| compound | space group | theory | electrons per atom (filled shells, Cs 5p) | band centre from the valence band top (filled shells, Cs 5p) [eV] | electrons per atom (filled shells, Bi 6s) | band centre from the valence band top (filled shells, Bi 6s) [eV] | electrons per atom (filled shells, Bi 6p) | band centre from the valence band top (filled shells, Bi 6p) [eV] |
|---|---|---|---|---|---|---|---|---|
| Cs₂BiPuO₆ | #225 | r2SCAN+U | 5.9 | -6.21 | 1.8 | -8.63 | 1.3 | -3.60 |